- ordered Sn₀.₅Ge₀.₂₅Si₀.₂₅(11-20) slab [P3m1, trigonal], 8.6 Å layer with hydrogen surface passivation: DFT-PBEsol (remark: doubtful: it includes the strain energy of another functional's geometry) surface energy γ relative to the bulk crystal and gas-phase H₂ 0.163 J m-2
- SnSi2Ge3 [I-4m2], (100) surface, 4.1 Å film, hydrogen-capped: DFT (LDA) (remark: doubtful: it includes the strain energy of another functional's geometry) surface energy γ relative to the bulk crystal and gas-phase H₂ 0.101 J m-2
- 3C-SiC(110) slab, 20.0 Å layer with hydrogen surface passivation: AM05 (remark: doubtful: it includes the strain energy of another functional's geometry) surface energy γ relative to the bulk crystal and gas-phase H₂ -0.019 J m-2
- zinc blende Si₀.₅Ge₀.₅(110) slab [F-43m, cubic], 9.9 Å layer with hydrogen surface passivation: DFT-PBE surface energy γ relative to the bulk crystal and gas-phase H₂ 0.235 J m-2
- 4H-Ge [P63/mmc], (0001) surface, 6.6 Å film, hydrogen-capped: r²SCAN+D3(BJ) (remark: doubtful: it includes the strain energy of another functional's geometry) surface energy γ relative to the bulk crystal and gas-phase H₂ 0.378 J m-2
- GeSi5 [Imm2], (100) surface, 5.8 Å film, hydrogen-capped: PET-MAD-S 1.6 (machine-learned potential) surface energy γ relative to the bulk crystal and gas-phase H₂ 0.269 J m-2
- diamond cubic Si(111) slab [Fd-3m, cubic], 15.7 Å layer with hydrogen surface passivation: RPBE (remark: doubtful: it includes the strain energy of another functional's geometry) surface energy γ relative to the bulk crystal and gas-phase H₂ 0.096 J m-2
- Si3CGe2 [I-4m2], (100) surface, 5.5 Å film, hydrogen-capped: DFT-PBEsol surface energy γ relative to the bulk crystal and gas-phase H₂ -0.147 J m-2
- ordered Ge₀.₇₅Sn₀.₂₅(10-10) slab [P-3m1, trigonal], 10.8 Å layer with hydrogen surface passivation: PBE+D3(BJ) (remark: doubtful: it includes the strain energy of another functional's geometry) surface energy γ relative to the bulk crystal and gas-phase H₂ 0.485 J m-2
- Si3GeSn2 [P3m1], (11-20) surface, 4.1 Å film, hydrogen-capped: DFT-r2SCAN surface energy γ relative to the bulk crystal and gas-phase H₂ 0.101 J m-2
- GeSi2 [C2/m], (001) surface, 13.5 Å film, hydrogen-capped: DFT-PBE surface energy γ relative to the bulk crystal and gas-phase H₂ 0.351 J m-2
- ordered Sn₀.₅Ge₀.₅(11-20) slab [P3m1, trigonal], 6.5 Å layer with hydrogen surface passivation: DFT-PBEsol surface energy γ relative to the bulk crystal and gas-phase H₂ 0.326 J m-2
- ordered Ge₀.₂₅Si₀.₇₅(001) slab [C2/m, monoclinic], 20.0 Å layer with hydrogen surface passivation: DFT-r2SCAN (remark: doubtful: it includes the strain energy of another functional's geometry) surface energy γ relative to the bulk crystal and gas-phase H₂ 0.514 J m-2
- SnSi3 [P3m1], (11-20) surface, 8.1 Å film, hydrogen-capped: DFT-PBE (remark: doubtful: the reference from which the result counts may be unsound) surface energy γ relative to the bulk crystal and gas-phase H₂ 0.094 J m-2
- diamond (C), (111) surface plane, 8.2 Å layer with hydrogen surface passivation: r²SCAN+D4 (remark: doubtful: it includes the strain energy of another functional's geometry) surface energy γ relative to the bulk crystal and gas-phase H₂ -0.796 J m-2
- SiSn [P3m1], (11-20) surface, 6.4 Å film, hydrogen-capped: PET-MAD-S 1.6 (machine-learned potential) surface energy γ relative to the bulk crystal and gas-phase H₂ 0.397 J m-2